a-SiCN:H (39 at.% H, Si36N22C28H54), reaction Si-C + CH3OH → Si-OCH3 + H-C of one molecule with one Si-C bond, one bond selected for low ETS, r = 1.96 Å, θ(Si–C–X) = 102°/111°/121°, nearest neighbors of attacked Si: 1 N and 3 C, of leaving C: 1 H and 3 Si | PBE0-D3(BJ) on r2SCAN+rVV10 geometries (remark: barely checked against measurements; the glass is a bond-switching model; probably about 0.2 eV too low, to judge by coupled cluster on molecules) | E(TS) − E(free molecule) − E(empty glass): 0.68 eV | E_act with respect to the molecule's most favorable state next to the bond: 0.94 eV
V adatom on a free-standing 1H-WSe2 monolayer containing a single top-layer Se vacancy, at the top of the penetration barrier | r2SCAN+rVV10 | sheet distortion energy (E_dist): 4.92 eV